DFT results

PBEsol predicts that the polar Pca2₁ phase of Hf$_{0.5}$Zr$_{0.5}$O$_{2}$ with 6.25 cat.% Ge ((111) film at 0% biaxial strain, one quasi-random Hf15Zr15Ge2O64 cell, single domain, axis 1 the long one and 3 along the polarization as counted from fluorite) (remark: not checked against measurements) has an elastic constant C44 of 81 GPa, an elastic constant C55 of 68 GPa and an elastic constant C66 of 108 GPa.
r2SCAN+rVV10 gives polar orthorhombic (Pca21) Hf0.5Zr0.5O2 with Mg on 3.12% of the cation sites and compensating vacancies on 1.56% of the O sites ((001) film at +2% biaxial strain, one quasi-random Zr16Hf15MgO63 cell, single domain, axis 1 the long one and 3 along the polarization as counted from fluorite) (remark: not checked against measurements) an elastic constant C44 of 81 GPa, an elastic constant C55 of 67 GPa and an elastic constant C66 of 100 GPa.
r2SCAN predicts that polar orthorhombic (Pca21) Hf$_{0.25}$Zr$_{0.75}$O$_{2}$ with Sc on 6.25% of the cation sites and compensating vacancies on 1.56% of the O sites (stress-free, one quasi-random Zr23Hf7Sc2O63 cell, single domain, axis 1 the long one and 3 along the polarization as counted from fluorite) (remark: not checked against measurements) has an elastic constant C44 of 82 GPa, an elastic constant C55 of 78 GPa and an elastic constant C66 of 114 GPa.
PBEsol predicts that polar orthorhombic (Pca21) HfO$_{2}$ with Be on 3.12% of the cation sites and compensating vacancies on 1.56% of the O sites ((001) film at 0% biaxial strain, one quasi-random Hf31BeO63 cell, single domain, axis 1 the long one and 3 along the polarization as counted from fluorite) (remark: not checked against measurements) has an elastic constant C44 of 85 GPa, an elastic constant C55 of 81 GPa and an elastic constant C66 of 121 GPa.
r2SCAN gives polar orthorhombic (Pca21) HfO$_{2}$ with Mg on 3.12% of the cation sites and compensating vacancies on 1.56% of the O sites ((001) film at -1% biaxial strain, one quasi-random Hf31MgO63 cell, single domain, axis 1 the long one and 3 along the polarization as counted from fluorite) (remark: not checked against measurements) an elastic constant C44 of 92 GPa, an elastic constant C55 of 92 GPa and an elastic constant C66 of 135 GPa.
r2SCAN gives polar orthorhombic (space group No. 29) ZrO$_{2}$ co-substituted with Gd (3.12% of cation sites) and Sc (3.12% of cation sites) plus compensating O-site vacancies (1.56% of O sites) (stress-free, one quasi-random Zr30GdScO63 cell, single domain, axis 1 the long one and 3 along the polarization as counted from fluorite) (remark: not checked against measurements) an elastic constant C44 of 79 GPa, an elastic constant C55 of 74 GPa and an elastic constant C66 of 109 GPa.
HSE06 predicts that polar orthorhombic (Pca21) Hf$_{0.25}$Zr$_{0.75}$O$_{2}$ with Sr on 3.12% of the cation sites and compensating vacancies on 1.56% of the O sites (stress-free, one quasi-random Zr24Hf7SrO63 cell, single domain, axis 1 the long one and 3 along the polarization as counted from fluorite) (remark: not checked against measurements) has an elastic constant C44 of 87 GPa, an elastic constant C55 of 76 GPa and an elastic constant C66 of 112 GPa.
r2SCAN+rVV10 predicts that polar orthorhombic (Pca21) HfO2 with Fe on 12.5% of the cation sites and compensating vacancies on 3.12% of the O sites (stress-free, one quasi-random Hf28Fe4O62 cell, single domain, axis 1 the long one and 3 along the polarization as counted from fluorite) (remark: not checked against measurements) has an elastic constant C44 of 78 GPa, an elastic constant C55 of 65 GPa and an elastic constant C66 of 94 GPa.
r2SCAN+rVV10 predicts that the polar Pca2₁ phase of HfO$_{2}$ with 12.5 cat.% Ti ((001) film at 0% biaxial strain, one quasi-random Hf28Ti4O64 cell, single domain, axis 1 the long one and 3 along the polarization as counted from fluorite) (remark: not checked against measurements) has an elastic constant C44 of 92 GPa, an elastic constant C55 of 86 GPa and an elastic constant C66 of 133 GPa.
r2SCAN+rVV10 gives polar orthorhombic (Pca21) ZrO$_{2}$ with Sm on 6.25% of the cation sites and compensating vacancies on 1.56% of the O sites (stress-free, one quasi-random Zr30Sm2O63 cell, single domain, axis 1 the long one and 3 along the polarization as counted from fluorite) (remark: not checked against measurements) an elastic constant C44 of 82 GPa, an elastic constant C55 of 76 GPa and an elastic constant C66 of 109 GPa.
PBEsol predicts that Hf$_{0.5}$Zr$_{0.5}$O$_{2}$ in space group Pca2₁ (No. 29) ((001) film at -2% biaxial strain, one quasi-random Hf16Zr16O64 cell, single domain, axis 1 the long one and 3 along the polarization as counted from fluorite) (remark: not checked against measurements) has an elastic constant C44 of 90 GPa, an elastic constant C55 of 100 GPa and an elastic constant C66 of 146 GPa.
r2SCAN+rVV10 predicts that polar orthorhombic (Pca21) ZrO2 with Ga on 6.25% of the cation sites, Sc on 6.25% of the cation sites and compensating vacancies on 3.12% of the O sites (stress-free, one quasi-random Zr28Ga2Sc2O62 cell, single domain, axis 1 the long one and 3 along the polarization as counted from fluorite) (remark: not checked against measurements; the polar phase is strongly distorted) has an elastic constant C44 of 61 GPa, an elastic constant C55 of 54 GPa and an elastic constant C66 of 86 GPa.
LDA gives polar orthorhombic (Pca21) HfO2 with Sm on 18.8% of the cation sites and compensating vacancies on 4.69% of the O sites (stress-free, one quasi-random Hf26Sm6O61 cell, single domain, axis 1 the long one and 3 along the polarization as counted from fluorite) (remark: not checked against measurements; the polar phase is strongly distorted) an elastic constant C44 of 79 GPa, an elastic constant C55 of 70 GPa and an elastic constant C66 of 84 GPa.
PBEsol gives polar orthorhombic (Pca21) Hf0.5Zr0.5O2 with Ho on 6.25% of the cation sites and compensating vacancies on 1.56% of the O sites (stress-free, one quasi-random Hf15Zr15Ho2O63 cell, single domain, axis 1 the long one and 3 along the polarization as counted from fluorite) (remark: not checked against measurements) an elastic constant C44 of 81 GPa, an elastic constant C55 of 77 GPa and an elastic constant C66 of 112 GPa.
r2SCAN+rVV10 gives La-substituted polar orthorhombic HfO$_{2}$ with La on 6.25% of cation sites, having compensating vacancies on 1.56% and uncompensated vacancies on 3.12% of its O sites (stress-free, one quasi-random Hf30La2O61 cell, single domain, axis 1 the long one and 3 along the polarization as counted from fluorite) (remark: not checked against measurements) an elastic constant C44 of 91 GPa, an elastic constant C55 of 85 GPa and an elastic constant C66 of 117 GPa.
LDA predicts that polar orthorhombic (Pca21) Hf$_{0.5}$Zr$_{0.5}$O$_{2}$ with Ba on 6.25% of the cation sites and compensating vacancies on 3.12% of the O sites ((111) film at -2% biaxial strain, one quasi-random Hf15Zr15Ba2O62 cell, single domain, axis 1 the long one and 3 along the polarization as counted from fluorite) (remark: not checked against measurements) has an elastic constant C44 of 90 GPa, an elastic constant C55 of 89 GPa and an elastic constant C66 of 112 GPa.
r2SCAN+rVV10 gives HfO$_{2}$ in space group Pca2₁ (No. 29) ((011) film at +3% biaxial strain, single domain, axis 1 the long one and 3 along the polarization as counted from fluorite) (remark: not checked against measurements) an elastic constant C44 of 91 GPa, an elastic constant C55 of 59 GPa and an elastic constant C66 of 114 GPa.
r2SCAN+rVV10 predicts that polar orthorhombic (space group No. 29) HfO$_{2}$ co-substituted with Y (3.12% of cation sites) and Gd (3.12% of cation sites) plus compensating O-site vacancies (1.56% of O sites) (stress-free, one quasi-random Hf30YGdO63 cell, single domain, axis 1 the long one and 3 along the polarization as counted from fluorite) (remark: not checked against measurements) has an elastic constant C44 of 92 GPa, an elastic constant C55 of 87 GPa and an elastic constant C66 of 125 GPa.
r2SCAN predicts that polar orthorhombic (Pca21) ZrO$_{2}$ with Be on 3.12% of the cation sites and compensating vacancies on 1.56% of the O sites ((111) film at -2% biaxial strain, one quasi-random Zr31BeO63 cell, single domain, axis 1 the long one and 3 along the polarization as counted from fluorite) (remark: not checked against measurements) has an elastic constant C44 of 84 GPa, an elastic constant C55 of 89 GPa and an elastic constant C66 of 119 GPa.
LDA gives polar orthorhombic (Pca21) HfO$_{2}$ with Er on 6.25% of the cation sites and compensating vacancies on 1.56% of the O sites ((001) film at -2% biaxial strain, one quasi-random Hf30Er2O63 cell, single domain, axis 1 the long one and 3 along the polarization as counted from fluorite) (remark: not checked against measurements) an elastic constant C44 of 92 GPa, an elastic constant C55 of 97 GPa and an elastic constant C66 of 142 GPa.
LDA gives polar o-phase ZrO$_{2}$ with Si replacing 6.25% of the cations plane by plane, in adjacent cation planes normal to its b axis (stress-free, Zr30Si2O64 cell, single domain, axis 1 the long one and 3 along the polarization as counted from fluorite) (remark: not checked against measurements) an elastic constant C44 of 77 GPa, an elastic constant C55 of 66 GPa and an elastic constant C66 of 104 GPa.
PBEsol gives polar orthorhombic (Pca21) Hf0.5Zr0.5O2 with N on 9.38% of the anion sites and compensating vacancies on 4.69% of the O sites (stress-free, one quasi-random Hf16Zr16O55N6 cell, single domain, axis 1 the long one and 3 along the polarization as counted from fluorite) (remark: not checked against measurements; a more distorted form of the stress-free polar phase is lower) an elastic constant C44 of 67 GPa, an elastic constant C55 of 67 GPa and an elastic constant C66 of 96 GPa.
r2SCAN gives polar orthorhombic (Pca21) HfO2 with uncompensated vacancies on 3.12% of the O sites ((001) film at +2% biaxial strain, Hf32O62 cell, single domain, axis 1 the long one and 3 along the polarization as counted from fluorite) (remark: not checked against measurements) an elastic constant C44 of 90 GPa, an elastic constant C55 of 72 GPa and an elastic constant C66 of 112 GPa.
PBEsol predicts that polar orthorhombic (space group No. 29) Hf$_{0.5}$Zr$_{0.5}$O$_{2}$ co-substituted with Al (12.5% of cation sites) and Ti (6.25% of cation sites) plus compensating O-site vacancies (3.12% of O sites) (stress-free, one quasi-random Hf13Zr13Al4Ti2O62 cell, single domain, axis 1 the long one and 3 along the polarization as counted from fluorite) (remark: not checked against measurements; a more distorted form of the stress-free polar phase is lower) has an elastic constant C44 of 63 GPa, an elastic constant C55 of 40 GPa and an elastic constant C66 of 75 GPa.